First-principles data

- ordered W0.5Mo0.5S2 in P-6m2: rev-vdW-DF2 mean atomic volume 17.9 Å3/atom